First-principles data

1. the Σ3 (7 7 -11)/(-5 -5 13)[1-10] asymmetric tilt grain boundary in fcc Al: r2SCAN radius of the largest sphere that contains no nucleus 2.16 Å
2. I atom transfer from adsorbed AlH(CH₃)I to the Al-terminated Al₃Ta(110) surface, leaving AlH(CH₃)*: rev-vdW-DF2 stretched Al-I bond length in the TS geometry (bond breaking) 3.25 Å, imaginary frequency of the transition state (magnitude, rigid slab) 28 cm-1, net Bader charge of the adsorbate at the transition state -0.93 e, zero-point vibrational energy correction to the forward reaction barrier 0.00 eV
3. MgO, substitutional C on the O site, charge +4, atom: O with 1 C at 1.47 Å and 6 Mg at 2.15 to 2.46 Å, 1.5 Å from the defect: HSE06 ΔSCF on r2SCAN geometries (remark: such values missed their lab check) ΔBE(O 1s) vs. defect-free bulk 3.77 eV
4. Al₂O₃ glass, one Ar atom, at one cell's bottleneck, centred 2.03 Å from the nearest atom of the undisturbed glass, closest contact Ar to Al 2.37 Å: r2SCAN+rVV10 (remark: not checked against measurements; a learned potential made the glass; bonds of the glass change; the gas only turns or shifts at the saddle) percolation barrier for permeation through the glass, measured from the free gas 4.69 eV, migration energy E_m (deepest site to the peak of the lowest-barrier path across the glass) 2.97 eV, zero-point energy correction to the permeation barrier 0.03 eV
5. an isolated pair of neutral Ni and Rb atoms, lowest electronic state found, spin-unrestricted: scalar-relativistic r2SCAN difference between the numbers of majority- and minority-spin electrons at 0.6 Å 1, difference between the numbers of majority- and minority-spin electrons at 0.7 Å 1, difference between the numbers of majority- and minority-spin electrons at 0.8 Å 1, difference between the numbers of majority- and minority-spin electrons at 0.9 Å 1, difference between the numbers of majority- and minority-spin electrons at 1 Å 1, difference between the numbers of majority- and minority-spin electrons at 1.1 Å 1
6. perovskite BaTiO3 with 1 Ca for Ti and 1 O vacancy in 8 formula units, lowest arrangement found, stress-free, space group P1, pseudocubic axes a ≤ b ≤ c, single domain at 0 K and fixed strain: r2SCAN+rVV10 with PBEsol's Born charges and ε∞ (remark: this method missed its lab check; a lower form of the perovskite cell exists; functionals give different space groups; the cell is polar, so this may be a frozen ferroelectric's response) smallest eigenvalue of the static dielectric tensor 20.5, intermediate principal static relative permittivity 23.4, maximum principal static relative permittivity 236
7. an isolated pair of neutral Cl and Nb atoms, lowest electronic state found, head-on collision, by centre-of-mass energy: scalar-relativistic CCSD(T) (remark: not checked against measurements) minimum internuclear distance at a collision energy of 30 eV 1.309 Å, minimum internuclear distance at a collision energy of 100 eV 1.039 Å, minimum internuclear distance at a collision energy of 300 eV 0.796 Å, minimum internuclear distance at a collision energy of 1000 eV 0.544 Å, minimum internuclear distance at a collision energy of 3000 eV 0.3722 Å
8. polar orthorhombic (Pca21) Hf₀.₅Zr₀.₅O₂, clamped to the polar phase's (111) plane at +3% biaxial strain, in its own lowest orientation, one quasi-random Hf16Zr16O64 cell: r2SCAN (remark: not checked against measurements) calculated bandgap energy 4.55 eV
9. clean NiAl(110) surface after uptake of 1.1 Br atoms/nm², reaction Br(g) → Br(surface), 0.92 nm² cell: RPBE//r2SCAN+rVV10 (remark: r2SCAN+rVV10 missed its lab check) average reaction energy from zero to this coverage -2.34 eV
10. CH₃NH* → CH₃* + NH* on Si-terminated NbSi₂(101̄2): harmonic transition-state theory on optB88-vdW//rev-vdW-DF2 (remark: the same calculation in rev-vdW-DF2 missed its lab check on barriers; the surface itself rearranges) log10 of the forward rate coefficient in s⁻¹ at 200 °C -7.8, log10 of the forward rate coefficient in s⁻¹ at 300 °C -4.0, log10 of the forward rate coefficient in s⁻¹ at 400 °C -1.3, lg(k_rev/s⁻¹) at 300 °C, site-normalised, unit coverages -11.4
11. the aqueous reaction H2O2 + SiF(OH)3 → HF + Si(OH)3(OOH), undissociated molecules at 1 mol/L in pure water, no explicit solvent: ωB97M-V/SMD//B3LYP-D4 (remark: checked against only a few measurements; the continuum hydrates HF too weakly) Gibbs free energy of reaction at 25 °C 57.9 kJ/mol, ΔE_elec of reaction 54.8 kJ/mol
12. amorphous InGaZnO4 (cooled at 270 K/ps), O atom (bonded to 1 Ga and 3 Zn; 3.90 Å from the defect) at an O vacancy holding two H (charge 0; as two H on metals; the missing O was bonded to 2 In and 2 Ga; nearest metals Ga at 1.8 Å, In at 2.1 Å, Ga at 2.4 Å, In at 2.5 Å and In at 3.6 Å): HSE06 on r2SCAN geometries (remark: such values missed their lab check; a learned potential made the glass) C_Q (e²qQ/h) of ¹⁷O 2.59 MHz
13. H out-diffusion at the Si-terminated tetragonal MoSi₂(112) surface, the most weakly bound atom of an adsorbed layer of 9.7 H atoms/nm² (8 per cell), with the others left on the surface, from its most stable site up to 2.15 Å deep to that on the surface: rev-vdW-DF2 (remark: not checked against measurements) overall electronic energy barrier (w/o ZPVE) 0.37 eV, change in the energy barrier on including zero-point energy -0.04 eV, attempt frequency at 300 °C 1.3e+13 s⁻¹
14. SiO₂(101) surface in the α-cristobalite phase with a silanol number of 4.9 OH/nm² (single silanols), etch step (*O)2HfF2 + HF(g) → (*O)HfF3 + *OH (HF breaking the Hf-O back bond; once the site has reacted with 1 HF; Hf in place of the reacting Si atom; the site also has a dative bond to *OH), 1.63 nm² cell: r2SCAN+rVV10 vacuum-referenced highest occupied eigenvalue of the slab prior to the step -8.31 eV, slab conduction band minimum (CBM) including surface states, relative to vacuum, before reaction -1.82 eV, change in outward dipole moment per cell from the initial surface to the adsorbed products 0.07 e Å
15. amorphous multicomponent oxide with In, Ga and Zn cations in a mole ratio of 5:1:3, In atom (with a share of the trapped electrons; neighbours O at 2.16, 2.21, 2.33, 2.34 and 2.46 Å; nearest metal In at 2.84 Å; 3.48 Å from the defect) at interstitial H (charge -1; as a hydroxyl; nearest metals Zn at 2.5 Å, Zn at 2.6 Å, Zn at 2.6 Å, In at 2.9 Å and In at 2.9 Å): r2SCAN (remark: not checked against measurements; a learned potential made the glass; metals trap two of the electrons, and in HSE06 such forms are almost never as stable as charge +1; includes a lasting rearrangement of the glass; without the cell's charged background, about 0.2 eV higher per unit of positive charge; with the core hole its sign may differ) initial-state chemical shift of the In 1s binding energy from its mean in the defect-free film 0.47 eV, In 1s BE shift (initial state only, same atom, defective minus pristine) 0.10 eV
16. bare TiN(100), surface Ti atom (bonded to 5 N, and to N of the adsorbate; 0.1 Å below the adsorbate-free surface's top heavy atom) beside intact adsorbed SiMe3(NMe2), coverage 0.86 per nm²: r2SCAN ΔSCF on r2SCAN+rVV10 geometries (remark: its lab check passed, but had no case like this; its calibration, in a metal, may not carry over) BE(Ti 2p3/2) relative to the Fermi edge with single-line experimental calibration 454.90 eV